Calculated properties

| Crystal | Symmetry | System | Functional | Result |
|---|---|---|---|---|
| CuZn3InS5 | No. 20 | (101) surface plane | the study of adsorption in HSE06+D4 (starting from r2SCAN's structures) | O adsorption energy (HSE06+D4) 2.42 eV; S adsorption energy (HSE06+D4) 0.68 eV; E_ads(O) − E_ads(S) (HSE06+D4) 1.745 eV |
| CdIn4Sb4S | R3m | (11-20) surface | the study of adsorption in HSE06+D4 (starting from r2SCAN+rVV10's structures) | O adsorption energy (HSE06+D4) 1.41 eV |
| zincblende ZnS | No. 216 | (110) surface plane | the study of adsorption in HSE06+D4 (starting from r2SCAN's structures) | O adsorption energy (HSE06+D4) 2.50 eV; S adsorption energy (HSE06+D4) 0.83 eV; E_ads(O) − E_ads(S) (HSE06+D4) 1.664 eV |
| Ti2Ni2Ga | P42/mnm | (101) surface | the study of adsorption in HSE06+D4 (starting from r2SCAN's structures) | O adsorption energy (HSE06+D4) -1.83 eV; N adsorption energy (HSE06+D4) -2.00 eV; E_ads(N) − E_ads(O) (HSE06+D4) -0.18 eV |
| CuGe2P3 | No. 9 | (010) surface plane | the study of adsorption in HSE06+D4 (starting from r2SCAN's structures) | O adsorption energy (HSE06+D4) 0.60 eV; S adsorption energy (HSE06+D4) -0.14 eV; E_ads(O) − E_ads(S) (HSE06+D4) 0.74 eV |
| chalcopyrite BeSnP2 | - | (110) surface plane | the study of adsorption in HSE06+D4 (starting from r2SCAN's structures) | O adsorption energy (HSE06+D4) 0.00 eV; S adsorption energy (HSE06+D4) -0.52 eV; E_ads(O) − E_ads(S) (HSE06+D4) 0.518 eV |
| HfCuGe | Pnma | (010) surface | the study of adsorption in HSE06+D4 (starting from r2SCAN's structures) | O adsorption energy (HSE06+D4) -2.703 eV |
| BiScS3 | P21/m | (001) surface | the study of adsorption in HSE06+D4 (starting from r2SCAN+rVV10's structures) | O adsorption energy (HSE06+D4) 2.24 eV |
| TiNb3C4 | No. 65 | (201) surface plane | the study of adsorption in HSE06+D4 (starting from r2SCAN's structures) | O adsorption energy (HSE06+D4) 0.48 eV |
| cubic Laves phase HfW2 | - | (311) surface plane | the study of adsorption in HSE06+D4 (starting from r2SCAN's structures) | O adsorption energy (HSE06+D4) -3.35 eV; N adsorption energy (HSE06+D4) -3.31 eV; E_ads(N) − E_ads(O) (HSE06+D4) 0.04 eV |
| WNiSi | No. 62 | (112) surface plane | the study of adsorption in HSE06+D4 (starting from r2SCAN's structures) | O adsorption energy (HSE06+D4) -1.544 eV |
| HfWSi | No. 62 | (210) surface plane | the study of adsorption in HSE06+D4 (starting from r2SCAN's structures) | O adsorption energy (HSE06+D4) -2.12 eV |
| Zr3Ge | No. 86 | (001) surface plane | the study of adsorption in HSE06+D4 (starting from r2SCAN's structures) | O adsorption energy (HSE06+D4) -3.80 eV |
| Nb2AlC MAX phase | P63/mmc | (0001) surface | the study of adsorption in HSE06+D4 (starting from r2SCAN's structures) | O adsorption energy (HSE06+D4) -2.884 eV |
| ordered W0.5Mo0.5Si2 | No. 123 | (110) surface plane | the study of adsorption in HSE06+D4 (starting from r2SCAN's structures) | O adsorption energy (HSE06+D4) -1.14 eV |
| zincblende MgSe | No. 216 | (110) surface plane | the study of adsorption in HSE06+D4 (starting from r2SCAN's structures) | O adsorption energy (HSE06+D4) 1.49 eV; S adsorption energy (HSE06+D4) 0.51 eV; E_ads(O) − E_ads(S) (HSE06+D4) 0.983 eV |
| ScWB3 | No. 63 | (131) surface plane | the study of adsorption in HSE06+D4 (starting from r2SCAN's structures) | O adsorption energy (HSE06+D4) -2.53 eV |
| sulvanite-type Cu3VTe4 | - | (100) surface plane | the study of adsorption in HSE06+D4 (starting from r2SCAN+rVV10's structures) | O adsorption energy (HSE06+D4) 1.29 eV; S adsorption energy (HSE06+D4) 0.30 eV; E_ads(O) − E_ads(S) (HSE06+D4) 0.991 eV |
| AgAlGeSe4 | No. 82 | (001) surface plane | the study of adsorption in HSE06+D4 (starting from r2SCAN+rVV10's structures) | O adsorption energy (HSE06+D4) 1.40 eV; S adsorption energy (HSE06+D4) 0.91 eV; E_ads(O) − E_ads(S) (HSE06+D4) 0.492 eV |
| delta-HfN | - | (100) surface plane | the study of adsorption in HSE06+D4 (starting from r2SCAN's structures) | O adsorption energy (HSE06+D4) -1.339 eV |
| BaIrZn2 | No. 63 | (010) surface plane | the study of adsorption in HSE06+D4 (starting from r2SCAN's structures) | O adsorption energy (HSE06+D4) -0.91 eV; C adsorption energy (HSE06+D4) 3.19 eV; E_ads(C) − E_ads(O) (HSE06+D4) 4.10 eV |
| MgCdGe2P4 | No. 82 | (100) surface plane | the study of adsorption in HSE06+D4 (starting from r2SCAN's structures) | O adsorption energy (HSE06+D4) -0.29 eV; S adsorption energy (HSE06+D4) -1.39 eV; E_ads(O) − E_ads(S) (HSE06+D4) 1.10 eV |
| BaIrGe3 | I4mm | (100) surface | the study of adsorption in HSE06+D4 (starting from r2SCAN's structures) | O adsorption energy (HSE06+D4) -0.74 eV; C adsorption energy (HSE06+D4) 3.10 eV; E_ads(C) − E_ads(O) (HSE06+D4) 3.84 eV |
| Hf3Al4C6 | No. 166 | (0001) surface plane | the study of adsorption in HSE06+D4 (starting from r2SCAN's structures) | O adsorption energy (HSE06+D4) 1.15 eV |
| HfNb3 | Immm | (010) surface | the study of adsorption in HSE06+D4 (starting from r2SCAN's structures) | O adsorption energy (HSE06+D4) -3.06 eV |
| W3NiB3 | No. 63 | (130) surface plane | the study of adsorption in HSE06+D4 (starting from r2SCAN's structures) | O adsorption energy (HSE06+D4) -1.81 eV |
| Ag2HgSiTeSe3 | No. 8 | (010) surface plane | the study of adsorption in HSE06+D4 (starting from r2SCAN+rVV10's structures) | O adsorption energy (HSE06+D4) 0.42 eV; S adsorption energy (HSE06+D4) 0.41 eV; E_ads(O) − E_ads(S) (HSE06+D4) 0.004 eV |
| Cu2HgSiTe3Se | Cm | (010) surface | the study of adsorption in HSE06+D4 (starting from r2SCAN+rVV10's structures) | O adsorption energy (HSE06+D4) 0.58 eV; S adsorption energy (HSE06+D4) -0.15 eV; E_ads(O) − E_ads(S) (HSE06+D4) 0.729 eV |
| Hf4CN3 | R-3m | (01-18) surface | the study of adsorption in HSE06+D4 (starting from r2SCAN's structures) | O adsorption energy (HSE06+D4) -1.24 eV |
| Hf2MoC3 | No. 164 | (10-12) surface plane | the study of adsorption in HSE06+D4 (starting from r2SCAN's structures) | O adsorption energy (HSE06+D4) -0.24 eV |
| W2CoB2 | No. 71 | (112) surface plane | the study of adsorption in HSE06+D4 (starting from r2SCAN's structures) | O adsorption energy (HSE06+D4) -1.48 eV |
| Cu2ZnSnTe3Se | No. 8 | (010) surface plane | the study of adsorption in HSE06+D4 (starting from r2SCAN's structures) | O adsorption energy (HSE06+D4) 1.68 eV; S adsorption energy (HSE06+D4) 0.23 eV; E_ads(O) − E_ads(S) (HSE06+D4) 1.444 eV |